* α-cristobalite SiO2(101) with 4.9 single silanols per nm², band of the O-H stretch of hydrogen-bonded OH bonded to Si (one mode per cell) at the reacting site after the step B-O-H* + Hf(NMe2)4 → B-O-Hf(NMe2)3* + HNMe2 (earlier: BCl3 binds at O-H and loses Cl as HCl, then H2O replaces the grafted group's Cl with OH, releasing HCl (twice)), 1.6 nm² cell: r²SCAN+rVV10 (remark: such values missed their lab check in r2SCAN+rVV10; the product may have lower forms; rough for a hydrogen-bonded group) anharmonic wavenumber estimated from a Morse potential 3112 cm⁻¹
* amorphous Al2O3 with 7.2 OH per nm², band of the O-H stretch of hydrogen-bonded OH bonded to two Al (the higher in wavenumber of 2 such; one mode per cell) at the reacting site before the step O-H* + HfCl4 → O-HfCl3* + HCl, 1.1 nm² cell: r²SCAN+rVV10 (remark: such values missed their lab check in r2SCAN+rVV10; one small patch, and a learned potential made the glass; other bonds also changed, which the equation doesn't show; rough for a hydrogen-bonded group) anharmonic wavenumber estimated from a Morse potential 3361 cm⁻¹